formula & symmetry & case & theory & ionization potential [eV] \\
\hline
Pb6Se5Te & C2/m & (010) surface, 19.6 Å film & r2SCAN & 4.59 \\